Relaxed structures from a DFT study of As on Ga's site at the perfect screw dislocation in GaP (F-43m)

They can include metastable forms and reference structures, such as a clean host or a free molecule. Learned potentials proposed many of the starting structures, and made any amorphous part.

The defect in the dipole's cell (AsGa287P288, charge +1, net moment 1 μB), relaxed in r2SCAN:
576
Lattice="20.4179 -18.8984 1.9269 19.8643 18.8984 -1.9277 0 0 15.4207" pbc="T T T"
Ga 28.946 9.84 -0.938
P 13.309 8.987 -0.712
P 26.705 9.101 -0.724
Ga 13.304 6.627 -0.645
Ga 15.533 9.788 -0.57
Ga 24.451 13.035 -0.571
P 17.794 5.89 -0.482
P 24.475 5.958 -0.547
Ga 20.013 6.7 -0.469
P 20.007 9.06 -0.507
Ga 22.231 9.868 -0.546
P 15.532 12.149 -0.532
P 22.224 12.229 -0.485
Ga 17.753 12.958 -0.45
Ga 17.821 3.533 -0.343
P 17.73 15.317 -0.304
Ga 19.942 16.138 -0.279
Ga 39.15 0.386 0.034
P 19.867 18.492 -0.02
Ga 5.565 0.459 0.1
P 24.696 -3.516 0.371
Ga 13.577 -2.842 0.368
P 5.475 2.806 0.373
Ga 34.601 3.473 0.407
Ga 26.922 -2.732 0.463
P 32.368 2.629 0.546
Ga 7.7 3.555 0.61
Ga 11.351 -6.052 0.742
P 11.395 -3.734 0.662
P 7.701 5.927 0.713
P 29.223 -6.68 0.812
Ga 30.083 6.683 0.86
P 30.083 9.043 0.941
Ga 9.932 6.671 1.029
P 9.939 9.039 0.951
P 9.09 -6.7 1.073
Ga 31.44 -5.906 1.154
P 31.413 -3.506 1.242
Ga 27.806 3.662 1.224
P 27.83 5.991 1.169
Ga 12.177 9.789 1.168
Ga 25.588 9.885 1.243
P 12.236 2.679 1.295
P 14.437 5.859 1.326
P 25.591 12.25 1.312
Ga 16.661 6.659 1.423
Ga 23.357 6.734 1.393
P 16.656 9.02 1.375
P 23.358 9.093 1.367
Ga 18.879 9.827 1.422
Ga 14.404 12.937 1.379
P 4.555 -3.5 1.523
Ga 33.66 -2.807 1.533
Ga 6.768 -2.663 1.454
P 10.302 -0.553 1.504
P 25.608 2.821 1.499
Ga 14.45 3.496 1.469
P 21.138 5.923 1.468
P 18.87 12.187 1.472
Ga 21.091 12.996 1.466
P 18.946 2.743 1.62
Ga 21.155 3.565 1.601
P 21.058 15.353 1.62
Ga 12.44 0.355 1.845
Ga 25.563 0.472 1.775
P 33.488 -0.459 1.868
P 16.823 -0.433 1.95
P 23.407 -0.376 1.903
Ga 2.196 0.421 1.931
Ga 19.025 0.391 1.898
Ga 35.75 0.356 1.947
P 6.686 -0.325 2.007
P 19.223 -16.156 2.206
Ga 21.44 -15.337 2.22
P 21.34 -3.543 2.203
Ga 16.886 -2.79 2.19
Ga 23.552 -2.725 2.238
P 14.674 -3.605 2.315
P 35.721 2.704 2.296
Ga 4.361 3.586 2.312
P 21.415 -12.977 2.352
Ga 16.94 -12.249 2.394
Ga 23.639 -12.173 2.425
P 16.932 -9.886 2.445
Ga 19.158 -9.077 2.398
P 19.149 -6.714 2.35
Ga 14.684 -5.965 2.443
Ga 21.371 -5.904 2.355
P 14.708 -13.059 2.486
P 23.636 -9.808 2.453
P 25.865 -6.64 2.509
P 28.131 -3.493 2.513
Ga 10.197 -2.801 2.499
Ga 25.861 -9.005 2.583
P 8.824 2.886 2.623
Ga 31.253 3.46 2.601
Ga 12.459 -9.111 2.651
P 12.461 -6.756 2.667
Ga 28.106 -5.876 2.686
P 31.204 5.833 2.718
As 28.884 0.493 2.754
Ga 8.744 0.564 2.897
Ga 28.951 9.85 2.919
P 11.078 5.872 3.022
P 32.598 -6.748 3.08
Ga 7.965 -5.862 3.061
P 28.958 2.802 3.103
Ga 11.076 3.499 3.12
Ga 26.708 6.732 3.144
P 13.298 9.02 3.143
P 26.714 9.091 3.14
P 7.988 -3.486 3.222
Ga 30.327 -2.767 3.229
Ga 13.305 6.652 3.212
P 24.482 5.952 3.314
P 20.003 9.053 3.347
Ga 15.528 9.801 3.284
Ga 22.227 9.862 3.31
P 15.521 12.164 3.32
Ga 24.448 13.027 3.278
P 34.807 -3.601 3.441
Ga 24.49 3.599 3.434
P 17.786 5.879 3.372
Ga 20.007 6.694 3.386
P 22.222 12.221 3.368
Ga 17.744 12.967 3.406
Ga 3.408 -2.724 3.508
P 15.587 2.703 3.454
P 22.284 2.78 3.546
Ga 17.807 3.519 3.513
Ga 37.023 -2.791 3.561
P 17.715 15.328 3.551
Ga 19.93 16.144 3.579
P 26.828 -0.303 3.677
P 3.265 -0.378 3.838
P 20.154 -0.405 3.845
P 36.951 -0.434 3.808
Ga 15.628 0.357 3.817
Ga 22.341 0.428 3.815
P 19.844 18.499 3.842
P 13.383 -0.459 3.919
Ga 32.493 0.34 3.942
Ga 5.446 0.427 3.92
Ga 39.161 0.388 3.853
P 22.564 -16.123 4.125
P 18.01 -3.582 4.129
Ga 20.221 -2.76 4.103
Ga 18.086 -15.38 4.162
P 24.715 -3.476 4.227
Ga 13.525 -2.809 4.222
P 5.486 2.798 4.229
P 18.064 -13.018 4.302
Ga 20.291 -12.205 4.287
P 20.285 -9.841 4.327
P 22.509 -6.663 4.306
Ga 18.03 -5.942 4.272
Ga 26.954 -2.697 4.312
P 30.316 -0.549 4.327
Ga 34.59 3.488 4.286
P 24.76 -12.953 4.358
Ga 15.811 -9.116 4.389
Ga 22.513 -9.032 4.365
P 15.809 -6.754 4.356
Ga 24.739 -5.856 4.395
Ga 13.585 -12.286 4.46
Ga 26.985 -12.167 4.529
P 13.584 -9.925 4.529
P 26.986 -9.807 4.533
P 11.279 -3.511 4.498
P 32.362 2.672 4.464
Ga 7.689 3.673 4.505
Ga 11.301 -5.906 4.591
P 7.684 6.004 4.581
P 29.233 -6.696 4.673
Ga 30.079 6.658 4.717
Ga 29.223 -9.06 4.754
P 30.08 9.025 4.788
P 9.941 9.05 4.809
P 9.082 -6.68 4.934
Ga 9.937 6.685 4.883
Ga 31.489 -6.027 4.999
P 27.854 5.887 5.015
P 31.523 -3.697 5.083
Ga 12.177 9.796 5.051
Ga 25.578 9.887 5.091
P 12.223 2.631 5.178
Ga 27.834 3.514 5.176
P 14.43 5.842 5.177
Ga 23.353 6.728 5.25
P 16.653 9.017 5.224
P 23.353 9.086 5.221
P 25.576 12.244 5.167
Ga 14.405 12.932 5.249
Ga 6.786 -2.699 5.281
Ga 14.443 3.472 5.331
P 21.134 5.922 5.321
Ga 16.655 6.653 5.276
Ga 18.878 9.827 5.274
P 18.872 12.189 5.321
Ga 21.095 13.001 5.317
P 4.561 -3.514 5.37
Ga 33.714 -2.831 5.39
P 25.605 2.807 5.374
Ga 8.715 0.522 5.514
P 18.945 2.743 5.469
Ga 21.155 3.565 5.453
P 21.068 15.361 5.467
P 33.737 -0.478 5.731
P 16.82 -0.441 5.742
P 23.513 -0.366 5.746
Ga 19.014 0.388 5.719
Ga 25.73 0.478 5.678
P 6.577 -0.374 5.794
Ga 2.189 0.422 5.814
Ga 35.903 0.36 5.791
Ga 12.35 0.318 5.913
Ga 16.877 -2.795 6.029
P 19.221 -16.157 6.054
Ga 21.438 -15.342 6.069
P 14.667 -3.614 6.137
P 21.353 -3.536 6.062
Ga 23.567 -2.715 6.106
P 35.75 2.704 6.146
P 21.417 -12.981 6.204
P 19.154 -6.709 6.209
Ga 21.377 -5.899 6.213
Ga 4.358 3.585 6.151
Ga 16.939 -12.242 6.253
Ga 23.64 -12.175 6.279
P 16.934 -9.88 6.305
P 23.634 -9.812 6.307
Ga 19.16 -9.072 6.255
Ga 14.68 -5.974 6.283
P 14.71 -13.048 6.357
Ga 25.863 -9.023 6.432
P 25.859 -6.656 6.361
P 28.11 -3.51 6.368
P 8.82 2.761 6.413
Ga 12.453 -9.12 6.473
P 12.452 -6.759 6.461
Ga 28.092 -5.882 6.533
Ga 31.184 3.498 6.525
Ga 10.196 -2.895 6.567
P 31.209 5.866 6.59
P 30.491 -0.567 6.773
Ga 28.946 9.833 6.768
Ga 7.944 -5.876 6.927
Ga 30.36 -2.892 6.934
P 10.289 -0.571 6.908
Ga 11.038 3.499 6.949
P 11.065 5.866 6.872
P 32.594 -6.741 6.987
Ga 26.706 6.729 6.961
P 13.308 8.988 6.994
P 26.708 9.084 6.973
P 7.948 -3.514 7.107
P 28.974 2.737 7.068
Ga 13.303 6.627 7.063
Ga 15.533 9.788 7.14
Ga 24.449 13.036 7.135
P 17.793 5.89 7.226
P 24.482 5.943 7.163
Ga 20.012 6.701 7.241
P 20.005 9.06 7.202
Ga 22.229 9.869 7.163
P 15.532 12.149 7.175
P 22.223 12.23 7.224
P 34.809 -3.608 7.325
P 15.611 2.709 7.313
Ga 24.487 3.588 7.313
Ga 17.752 12.959 7.26
Ga 37.02 -2.791 7.432
Ga 3.42 -2.715 7.355
P 22.276 2.777 7.398
Ga 17.82 3.533 7.365
P 17.731 15.318 7.405
Ga 19.943 16.139 7.43
Ga 32.519 0.313 7.647
Ga 22.338 0.423 7.635
P 3.345 -0.365 7.696
P 20.13 -0.401 7.681
P 26.744 -0.375 7.671
P 36.953 -0.437 7.712
Ga 15.788 0.367 7.665
Ga 39.152 0.388 7.734
P 19.868 18.494 7.685
P 13.639 -0.486 7.753
Ga 5.563 0.459 7.809
P 22.557 -16.12 7.981
Ga 18.099 -15.371 8.016
P 17.995 -3.573 7.98
Ga 20.208 -2.756 7.95
Ga 28.873 0.51 8.04
Ga 20.295 -12.205 8.14
Ga 18.023 -5.934 8.125
P 24.704 -3.515 8.088
Ga 13.576 -2.843 8.077
P 5.474 2.806 8.082
Ga 34.596 3.48 8.129
P 18.072 -13.013 8.155
P 24.761 -12.951 8.216
P 20.285 -9.845 8.181
Ga 15.806 -9.102 8.245
Ga 22.51 -9.04 8.22
P 15.799 -6.74 8.211
P 22.502 -6.678 8.163
Ga 26.926 -2.706 8.182
Ga 13.58 -12.252 8.323
Ga 24.727 -5.877 8.251
P 32.379 2.642 8.296
Ga 7.699 3.554 8.32
Ga 26.981 -12.148 8.413
P 13.573 -9.885 8.386
P 26.986 -9.791 8.402
P 11.394 -3.736 8.371
P 7.7 5.926 8.422
P 29.228 -6.678 8.528
Ga 11.35 -6.054 8.451
Ga 29.227 -9.05 8.614
Ga 30.08 6.692 8.575
Ga 9.932 6.668 8.74
P 9.939 9.035 8.662
P 30.084 9.052 8.651
P 9.09 -6.705 8.78
Ga 31.453 -5.924 8.877
P 27.827 6.006 8.873
Ga 12.181 9.775 8.882
Ga 25.588 9.885 8.939
P 31.442 -3.538 8.98
P 12.236 2.679 9.004
Ga 27.828 3.679 8.953
P 14.436 5.859 9.035
P 25.591 12.25 9.014
Ga 16.661 6.658 9.132
Ga 23.359 6.733 9.098
P 16.655 9.02 9.084
P 23.358 9.092 9.072
Ga 18.878 9.827 9.131
Ga 14.41 12.925 9.094
P 4.553 -3.499 9.231
Ga 6.766 -2.663 9.163
P 10.302 -0.553 9.213
P 25.627 2.8 9.226
Ga 14.45 3.496 9.178
P 21.138 5.922 9.174
P 18.869 12.187 9.182
Ga 21.09 12.997 9.176
Ga 33.681 -2.817 9.252
P 18.944 2.743 9.327
Ga 21.153 3.562 9.309
P 21.058 15.355 9.331
Ga 25.581 0.43 9.528
P 33.579 -0.465 9.593
P 23.405 -0.379 9.614
Ga 2.196 0.422 9.639
Ga 12.44 0.354 9.554
Ga 19.026 0.391 9.599
P 16.823 -0.433 9.654
P 6.684 -0.325 9.717
Ga 35.806 0.361 9.661
P 19.225 -16.155 9.912
Ga 21.441 -15.336 9.928
P 21.334 -3.547 9.911
Ga 16.886 -2.789 9.897
Ga 23.544 -2.727 9.949
P 14.674 -3.603 10.024
P 35.741 2.71 10.005
Ga 4.361 3.586 10.021
P 21.416 -12.976 10.061
Ga 16.942 -12.245 10.105
Ga 23.639 -12.173 10.134
Ga 19.159 -9.076 10.107
P 19.147 -6.714 10.059
Ga 21.368 -5.906 10.064
P 14.715 -13.051 10.201
P 16.934 -9.882 10.155
P 23.636 -9.809 10.163
P 25.866 -6.64 10.221
Ga 14.685 -5.962 10.152
P 28.13 -3.483 10.237
Ga 10.197 -2.801 10.208
Ga 25.862 -9.004 10.293
P 8.824 2.885 10.333
Ga 31.227 3.513 10.334
Ga 12.46 -9.105 10.361
P 12.462 -6.751 10.376
Ga 28.105 -5.864 10.397
P 31.225 5.878 10.434
Ga 8.743 0.563 10.607
Ga 28.863 0.588 10.606
Ga 28.951 9.861 10.626
P 11.078 5.869 10.733
P 32.607 -6.768 10.799
Ga 7.965 -5.862 10.767
P 28.968 2.909 10.84
Ga 11.076 3.497 10.83
Ga 26.698 6.761 10.838
P 26.71 9.114 10.844
P 7.988 -3.486 10.93
Ga 13.307 6.646 10.925
P 13.3 9.013 10.859
Ga 30.343 -2.81 10.951
P 24.48 5.957 11.019
Ga 15.53 9.796 10.997
Ga 22.228 9.862 11.017
P 15.525 12.157 11.036
Ga 24.45 13.025 10.985
Ga 24.488 3.6 11.131
P 17.787 5.879 11.081
Ga 20.008 6.693 11.094
P 20.005 9.053 11.056
P 22.223 12.222 11.076
Ga 17.747 12.964 11.119
P 34.822 -3.614 11.157
Ga 3.407 -2.724 11.218
P 15.586 2.704 11.164
Ga 17.806 3.518 11.221
Ga 37.033 -2.794 11.276
P 22.279 2.783 11.253
P 17.718 15.325 11.268
Ga 19.932 16.143 11.293
P 3.263 -0.378 11.549
P 36.979 -0.436 11.528
P 26.811 -0.325 11.452
Ga 15.63 0.358 11.525
Ga 22.321 0.429 11.511
P 13.384 -0.458 11.628
P 20.139 -0.405 11.55
Ga 5.444 0.427 11.631
Ga 32.602 0.357 11.627
Ga 39.18 0.388 11.569
P 19.848 18.498 11.563
P 22.564 -16.122 11.833
P 18.008 -3.58 11.839
Ga 20.216 -2.76 11.809
Ga 18.099 -15.375 11.872
P 24.692 -3.5 11.935
Ga 13.526 -2.807 11.931
P 30.457 -0.551 11.933
P 5.485 2.798 11.939
P 18.07 -13.014 12.012
Ga 20.294 -12.205 11.997
P 20.284 -9.842 12.037
P 22.5 -6.673 12.016
Ga 18.031 -5.939 11.981
Ga 26.901 -2.667 12.001
Ga 34.613 3.503 11.989
P 24.759 -12.954 12.068
Ga 15.818 -9.105 12.099
Ga 22.509 -9.037 12.074
P 15.812 -6.746 12.066
Ga 24.724 -5.867 12.104
Ga 13.597 -12.259 12.17
Ga 26.984 -12.169 12.239
P 13.594 -9.905 12.24
P 26.984 -9.809 12.243
P 11.28 -3.507 12.207
P 32.393 2.686 12.152
Ga 7.689 3.671 12.216
Ga 11.302 -5.901 12.3
P 7.683 6.003 12.292
P 29.23 -6.702 12.382
Ga 30.078 6.687 12.417
Ga 29.221 -9.065 12.464
P 9.941 9.047 12.519
P 30.082 9.048 12.499
P 9.082 -6.671 12.643
Ga 9.937 6.682 12.594
Ga 31.491 -6.056 12.716
P 27.833 5.972 12.732
P 31.533 -3.732 12.796
Ga 27.807 3.624 12.795
Ga 12.178 9.788 12.766
Ga 25.578 9.891 12.804
P 12.224 2.631 12.89
P 14.431 5.84 12.89
P 16.656 9.014 12.937
P 23.353 9.091 12.931
P 25.576 12.247 12.879
Ga 6.787 -2.699 12.991
Ga 14.444 3.47 13.043
P 21.134 5.924 13.03
Ga 16.657 6.65 12.987
Ga 23.352 6.734 12.952
Ga 18.88 9.824 12.985
P 18.875 12.186 13.034
Ga 14.405 12.927 12.962
Ga 21.098 12.999 13.029
P 4.562 -3.515 13.079
Ga 33.72 -2.85 13.099
P 25.605 2.822 13.072
Ga 8.715 0.521 13.225
P 18.942 2.744 13.18
Ga 21.151 3.567 13.159
P 21.07 15.359 13.18
Ga 25.648 0.473 13.313
P 33.78 -0.491 13.433
Ga 19.01 0.389 13.428
P 6.577 -0.374 13.505
P 16.817 -0.44 13.454
P 23.456 -0.366 13.46
Ga 2.192 0.421 13.53
Ga 35.936 0.362 13.512
Ga 12.352 0.318 13.625
Ga 16.878 -2.793 13.739
P 19.23 -16.156 13.765
Ga 21.444 -15.341 13.78
P 14.668 -3.61 13.848
P 21.342 -3.539 13.773
Ga 23.553 -2.716 13.805
P 21.419 -12.981 13.915
P 19.152 -6.709 13.92
Ga 21.373 -5.901 13.922
P 35.762 2.705 13.852
Ga 4.359 3.585 13.863
Ga 16.949 -12.235 13.963
Ga 23.641 -12.176 13.99
P 16.938 -9.875 14.015
P 23.632 -9.815 14.017
Ga 19.163 -9.07 13.966
Ga 14.683 -5.969 13.994
P 14.722 -13.036 14.064
Ga 25.86 -9.027 14.143
P 25.852 -6.663 14.069
P 28.084 -3.521 14.054
P 8.82 2.761 14.123
Ga 12.457 -9.107 14.182
P 12.455 -6.749 14.172
Ga 28.084 -5.889 14.238
P 30.446 -0.577 14.226
Ga 31.221 3.518 14.179
Ga 10.197 -2.894 14.278
P 31.21 5.879 14.286
Ga 7.945 -5.873 14.638
Ga 30.325 -2.911 14.598
P 10.29 -0.57 14.62
P 11.065 5.866 14.583
P 32.595 -6.75 14.705
P 28.955 2.856 14.699
Ga 11.038 3.498 14.66
Ga 26.695 6.752 14.684
P 7.949 -3.512 14.818
P 34.806 -3.611 15.041
P 15.613 2.709 15.026
Ga 24.476 3.606 14.992
Ga 37.018 -2.794 15.146
Ga 3.422 -2.717 15.067
P 22.272 2.783 15.107
Ga 28.715 0.61 15.247
P 26.66 -0.399 15.334
Ga 32.505 0.315 15.272
Ga 22.316 0.429 15.348
P 3.348 -0.367 15.41
P 20.117 -0.4 15.399
P 36.949 -0.441 15.442
Ga 15.789 0.367 15.379
P 13.64 -0.486 15.466
P 22.559 -16.12 15.694
Ga 18.11 -15.368 15.727
P 17.994 -3.573 15.693
Ga 20.207 -2.755 15.663
Ga 18.023 -5.934 15.837
P 18.075 -13.012 15.866
P 24.761 -12.951 15.927
Ga 20.298 -12.204 15.851
P 20.286 -9.844 15.892
Ga 22.51 -9.04 15.931
P 15.8 -6.738 15.923
P 22.5 -6.678 15.873
Ga 13.586 -12.245 16.025
Ga 15.809 -9.1 15.956
Ga 24.725 -5.88 15.958
Ga 26.981 -12.149 16.124
P 13.575 -9.881 16.095
P 26.985 -9.791 16.112
Ga 29.227 -9.052 16.323
